[r2SCAN+rVV10] PtAu2Sn4(10-11) surface [R-3m, rhombohedral]: specific surface energy = 0.7 J m-2
[r2SCAN+U] LiTiVO4 [Imma, orthorhombic]: net magnetic moment μ = 0.0 μB per atom
[r2SCAN+rVV10] kesterite Cu2ZnSiTe4: B0 = 60 GPa
[DFT (r2SCAN)] MgGeO3 [P21/c, monoclinic]: lattice thermal conductivity along the most conductive direction at room temperature (BTE, r2SCAN) = 10.53 W/(m K)
[r2SCAN+U] ZnMnSi2O6 [C2/c]: net magnetic moment μ = 0.0 μB per atom
[Meep, on r2SCAN+U with the gap of HSE06] KVO2(SO4) [P212121, orthorhombic]: extinction ratio of the wire grid at 193 nm = 10.4 dB, wire-grid transmission for the passed polarisation at 193 nm = 49 %
[Ziman's formula (on r2SCAN's electron-phonon coupling, with PBEsol's spin-orbit correction)] D03 Ta3W: phonon-limited TCR at room temperature (r2SCAN, including any SOC correction) = 0.355 % per K
[DFT (r2SCAN)] Zr3Al3C5 [P63/mmc, hexagonal]: G = 166 GPa, Young's modulus E = 392 GPa; vs measured: shear modulus = 157 GPa (ceramic), Young's modulus = 374 GPa (ceramic)